First-principles data

InGaZnO4 in a low-density amorphous state at 4.75 g/cm³, Zn atom (bonded to 4 O at 1.91 to 2.01 Å), defect-free, melt-quenched sample 7 | HSE06 on r2SCAN geometries (remark: such values missed their lab check; a learned potential made the glass) | quadrupole coupling C_Q of ⁶⁷Zn: 16.3 MHz
amorphous mixed oxide of indium, gallium and zinc in the atomic proportions 2:1:1, Zn atom (bonded to 3 O and 1 H; to 4 O without the defect; 1.85 Å from the defect) at an O vacancy holding one H (charge +1; as H on metal; the missing O was bonded to 1 Ga and 2 Zn; nearest metals Ga at 1.9 Å, Zn at 2.0 Å, Zn at 2.8 Å, Zn at 3.0 Å and Zn at 3.3 Å) | LAK on r2SCAN geometries (remark: such values missed their lab check; a learned potential made the glass; the sign means little, as η is near 1) | quadrupole coupling C_Q of ⁶⁷Zn: 29.4 MHz
amorphous mixed oxide of indium, gallium and zinc in the atomic proportions 1:1:2, Zn atom (bonded to 4 O; 3.47 Å from the defect) at an O vacancy holding one H (charge +1; as H on metal; the missing O was bonded to 1 In and 3 Zn; nearest metals Zn at 1.8 Å, In at 2.1 Å, Zn at 2.3 Å, Zn at 2.5 Å and Zn at 3.6 Å) | DFT (r2SCAN) (remark: such values missed their lab check; a learned potential made the glass) | quadrupole coupling C_Q of ⁶⁷Zn: -20.7 MHz | field-gradient asymmetry η: 0.33
amorphous mixed oxide of indium, gallium and zinc in the atomic proportions 1:1:4, Zn atom (neighbours O at 1.89, 1.90 and 1.95 Å; nearest metal Zn at 3.11 Å; 2.48 Å from the defect) at an O vacancy (charge +2; the missing O was bonded to 1 In and 3 Zn; nearest metals In at 1.6 Å, Zn at 2.5 Å, Zn at 2.5 Å, Zn at 2.7 Å and Ga at 3.0 Å) | LAK on r2SCAN geometries (remark: such values missed their lab check; a learned potential made the glass) | quadrupole coupling C_Q of ⁶⁷Zn: 50.7 MHz | field-gradient asymmetry η: 0.15
amorphous In-Ga-Zn oxide (In:Ga:Zn = 5:1:6), Zn atom (bonded to 3 O; 3.27 Å from the defect) at an O vacancy holding one H (charge +1; as H on metal; the missing O was bonded to 1 In, 1 Ga and 1 Zn; nearest metals Ga at 1.8 Å, Zn at 2.0 Å, In at 2.5 Å, Zn at 3.3 Å and In at 3.8 Å) | LAK on r2SCAN geometries (remark: such values missed their lab check; a learned potential made the glass) | quadrupole coupling C_Q of ⁶⁷Zn: 51.1 MHz